Simulation summary

* CH2(ads) → CH(ads) + H(ads) on CoSi(100) with mixed Co/Si termination: optB88-vdW//rev-vdW-DF2 (remark: not checked against measurements) reaction energy with each species adsorbed separately 0.24 eV
* splitting of CH2CNC* into co-products CH2C* and CN* on the (111) face of rhodium: r2SCAN+rVV10//rev-vdW-DF2 (remark: not checked against measurements; the slab's lower magnetic state isn't used) reaction energy with each species adsorbed separately -0.56 eV
* Al(CH3)2* + WF6* → Al(CH3)2F* + WF5* on W(110): RPBE//rev-vdW-DF2 (remark: this method puts whole depositions too far uphill; an adsorbed state has a lower form, perhaps behind a barrier; a bond is so stretched that an adsorbate may be little more than its pieces) reaction energy with each species adsorbed separately -1.84 eV
* splitting of Mo(C2H4)I3* into co-products MoI3* and C2H4* on the (110) face of molybdenum: r2SCAN+rVV10//rev-vdW-DF2 (remark: this method puts whole depositions too far uphill; a bond is so stretched that an adsorbate may be little more than its pieces) reaction energy with each species adsorbed separately -0.32 eV
* CH2C(CH2)CHO* + O* -> CH2C(CH2)CO* + OH* on Ru (0001): optB88-vdW//rev-vdW-DF2 (remark: not checked against measurements) reaction energy with each species adsorbed separately 0.61 eV
* dissociation of adsorbed COOH into adsorbed CO2 and H on Ni(111): r2SCAN+rVV10//rev-vdW-DF2 (remark: not checked against measurements) reaction energy with each species adsorbed separately -0.01 eV
* CH2CCHCCH2_ad → CH2CCHCCH_ad + H_ad on PtSi (011) (Si-terminated, axes b < a < c): RPBE//rev-vdW-DF2 (remark: not checked against measurements) reaction energy with each species adsorbed separately -0.27 eV
* the reaction Al(N(CH3)2)3Br* → Al(N(CH3)2)2Br* + N(CH3)2* on Al-terminated Al3Ta(110): r2SCAN+rVV10//rev-vdW-DF2 (remark: this method puts whole depositions too far uphill) reaction energy with each species adsorbed separately -1.11 eV
* elementary step SiH2I* → SiHI* + H* on the Si-terminated (210) surface of TiSi (cell with b < c < a): r2SCAN+rVV10//rev-vdW-DF2 (remark: not checked against measurements) reaction energy with each species adsorbed separately 0.10 eV
* dissociation of SiI3OH* into SiI2OH* and I* on Si-terminated hexagonal MoSi2(10-11): RPBE//rev-vdW-DF2 (remark: not checked against measurements; the surface itself rearranges) reaction energy with each species adsorbed separately -0.91 eV
* reaction SiH2SiH2* → 2 SiH2* on Si/Ti-terminated C54-TiSi2(131) (axes a < b < c): rev-vdW-DF2 (remark: not checked against measurements) reaction energy with each species adsorbed separately -0.94 eV
* formation of Ta(NH2)I* and HI* from Ta(NH2)I2* and H* on the nitrogen-terminated (10-11) facet of ε-TaN: r2SCAN+rVV10//rev-vdW-DF2 (remark: this method puts whole depositions too far uphill) reaction energy with each species adsorbed separately 2.11 eV